DFT results

| Crystal | Space group | Functional | Remark | Result |
|---|---|---|---|---|
| Ba₂Sr₃O₅ | Cmcm | r2SCAN meta-GGA | - | crystal density 5.56 g/cm^3; signed distance to the hull of all other phases (positive above) 27 meV/atom; energy of cohesion 5.23 eV per atom |
| Fe₃B₄ | Immm | r2SCAN meta-GGA | - | bulk elastic modulus 265 GPa |
| AgMo₃O₆(PO₄)₂ | P2₁/m | r2SCAN+U | the magnetic order is undecided | magnetization M 0.05 μB per atom |
| ErH₂(BH₄) | Ibam | r2SCAN+rVV10 | - | crystal density 4.56 g/cm^3; signed distance to the hull of all other phases (positive above) 42 meV/atom |
| Pa₂Sn₄O₉ | P1 | r2SCAN meta-GGA | - | magnetization M 0.00 μB per atom |
| YBiCoO₆ | P1̄ | r2SCAN+U+rVV10 | - | largest local moment 0.55 μB; magnetization 0.00 T; FM stabilisation energy against the most favourable competing order -29 meV per magnetic atom |
| Co₂PdBi | I4/mmm | r2SCAN+rVV10 | - | volume per atom 15.4 Å³/atom |
| Ag₂ZnSnS₃ | Pm | r2SCAN+rVV10 | - | volume per atom 20.4 Å³/atom |